Calculations on Ba2MgZnGe2 in C2/m with r2SCAN meta-GGA yield a mean density of states in a window of roughly ±0.4 eV centred on E_F of 0.218 states/eV per atom and a ΔH_mix relative to BaZnGe (P63/mmc) and BaMgGe (P63/mmc) of 14.72 meV/atom. Calculations on a neutral missing carbon atom (site 4 of 5) in Hf2Zr2MoC5 in R3m (30-atom cell) with HSEsol yield a mean density of states in a window of roughly ±0.4 eV centred on E_F of 0.170 states/eV per atom. Calculations on a neutral missing titanium atom in TiPd6Bi in P4/mmm (32-atom cell) with r2SCAN meta-GGA (remark: doubtful: the average over energy may be far from the value at the Fermi level itself, and can even change the other way) yield a mean density of states in a window of roughly ±0.4 eV centred on E_F of 0.479 states/eV per atom. Calculations on a neutral aluminum-on-platinum antisite in CoPt2Al4 in R-3m (28-atom cell) with HSE06 hybrid DFT yield a mean density of states in a window of roughly ±0.4 eV centred on E_F of 0.241 states/eV per atom. With r2SCAN meta-GGA, we obtain for MgRuCo2C in P4/mmm a mean density of states in a window of roughly ±0.4 eV centred on E_F of 0.704 states/eV per atom, a spin polarisation in the vicinity of the Fermi level of -61.86 % and a maximum spin magnetic moment on a single atom of 1.168 μ_B. Calculations on a zirconium substitutional on lanthanum (9-fold site) in La4NiGa3 in Pmm2 (1 in 16) with r2SCAN meta-GGA yield a mean density of states in a window of roughly ±0.4 eV centred on E_F of 0.882 states/eV per atom. With GGA-PBEsol, we obtain for an arsenic substitutional on phosphorus (site 1 of 3) in Ca2Ir3RhP4 in C222 (1 in 12) a mean density of states in a window of roughly ±0.4 eV centred on E_F of 0.443 states/eV per atom. With r²SCAN-L, we obtain for a neutral magnesium-on-silver antisite (site 2 of 5) in MgAg12Sn3 in P4/mmm (32-atom cell) a mean density of states in a window of roughly ±0.4 eV centred on E_F of 0.303 states/eV per atom. With vdW-DF2, we obtain for a boron substitutional on carbon in Sc4GeC2Bi in P-6m2 (1 in 8) (remark: doubtful: the cells may differ in a second way, such as a distortion that only some of them made, so their differences needn't come from the stated change) a mean density of states in a window of roughly ±0.4 eV centred on E_F of 0.347 states/eV per atom. With rev-vdW-DF2, we obtain for a palladium substitutional on platinum (next to 10 Pt and 2 Sc) in ScPt7 in Fm-3m (1 in 28) a mean density of states in a window of roughly ±0.4 eV centred on E_F of 0.960 states/eV per atom. Calculations on a neutral missing molybdenum atom in NbMoO4 in I-4m2 (30-atom cell) with GGA-PBEsol yield a mean density of states in a window of roughly ±0.4 eV centred on E_F of 0.358 states/eV per atom. With r2SCAN meta-GGA, we obtain for Sc2V2GeSi in P4mm a mean density of states in a window of roughly ±0.4 eV centred on E_F of 0.618 states/eV per atom, a spin polarisation in the vicinity of the Fermi level of 12.57 % and a maximum spin magnetic moment on a single atom of 0.267 μ_B. Calculations on In substituting for Pd in PdCuZn2 in P4/mmm (1 in 8) with r²SCAN+D3(BJ)-ATM yield a mean density of states in a window of roughly ±0.4 eV centred on E_F of 0.284 states/eV per atom. With r2SCAN meta-GGA, we obtain for In substituting for Sn (site 2 of 3) in SnGe in P-1 (1 in 12) a mean density of states in a window of roughly ±0.4 eV centred on E_F of 0.178 states/eV per atom. With GGA-PBEsol, we obtain for a molybdenum substitutional on cobalt in cubic Laves phase TiCo2 (1 in 16) a mean density of states in a window of roughly ±0.4 eV centred on E_F of 1.360 states/eV per atom. Calculations on Hf3Zr5In2Bi2 in Imm2 with vdW-DF3-opt1 yield a mean density of states in a window of roughly ±0.4 eV centred on E_F of 0.851 states/eV per atom. Calculations on Ba4AgZn in P4/mmm with r2SCAN meta-GGA yield a mean density of states in a window of roughly ±0.4 eV centred on E_F of 0.988 states/eV per atom. Calculations on a nickel substitutional on copper in Y2PdCuAl4 in Amm2 (1 in 4) with GGA-PBEsol yield a mean density of states in a window of roughly ±0.4 eV centred on E_F of 0.380 states/eV per atom. With GGA-PBEsol, we obtain for a copper substitutional on iridium (next to 8 Ir and 4 Ru) in RuIr3 in P4/mmm (1 in 24) a mean density of states in a window of roughly ±0.4 eV centred on E_F of 0.917 states/eV per atom. Calculations on an arsenic substitutional on tellurium (site 1 of 4) in Hf3S2Te4 in P3m1 (1 in 16) with r²SCAN+SOC yield a mean density of states in a window of roughly ±0.4 eV centred on E_F of 0.157 states/eV per atom. With r²SCAN+SOC, we obtain for Ti3AuH3 in Pm-3n a mean density of states in a window of roughly ±0.4 eV centred on E_F of 0.466 states/eV per atom. Calculations on Mg12RhIn3 in P4/mmm with LAK yield a mean density of states in a window of roughly ±0.4 eV centred on E_F of 0.406 states/eV per atom. With vdW-DF2, we obtain for a gold substitutional on silicon in Hf3Si2 in P4/mbm (1 in 12) a mean density of states in a window of roughly ±0.4 eV centred on E_F of 0.745 states/eV per atom. Calculations on a neutral Ag vacancy (site 1 of 2) in Ag4GeSb3Te8 in R-3m (32-atom cell) with r²SCAN+SOC yield a mean density of states in a window of roughly ±0.4 eV centred on E_F of 0.327 states/eV per atom. With HISS, we obtain for an arsenic substitutional on germanium in CuTiGe in Pnma (12.5% As) a mean density of states in a window of roughly ±0.4 eV centred on E_F of 0.403 states/eV per atom. Calculations on a neutral titanium-on-chromium antisite in Ti2CrRh in P4/mmm (32-atom cell) with r2SCAN meta-GGA yield a mean density of states in a window of roughly ±0.4 eV centred on E_F of 0.758 states/eV per atom. With optPBE-vdW, we obtain for Ta3Ni in Pm-3n a mean density of states in a window of roughly ±0.4 eV centred on E_F of 1.048 states/eV per atom. Calculations on TiPt6Sn in P4/mmm with DFT-LDA yield a mean density of states in a window of roughly ±0.4 eV centred on E_F of 0.462 states/eV per atom. Calculations on a neutral missing titanium atom (next to 2 Ge, 3 Si and 10 Ti) in Ti10Ge3Si3 in Amm2 (32-atom cell) with MS-B86bl yield a mean density of states in a window of roughly ±0.4 eV centred on E_F of 0.673 states/eV per atom. With DFT-LDA, we obtain for Cu substituting for Al (site 2 of 5) in CoAl7 in P2/m (1 in 28) a mean density of states in a window of roughly ±0.4 eV centred on E_F of 0.460 states/eV per atom. Calculations on Rh7Ga in Fm-3m with HSE12s yield a mean density of states in a window of roughly ±0.4 eV centred on E_F of 0.639 states/eV per atom. With vdW-DF2, we obtain for a selenium substitutional on phosphorus in Sc8P3S4O in R-3m (1 in 6) a mean density of states in a window of roughly ±0.4 eV centred on E_F of 0.469 states/eV per atom.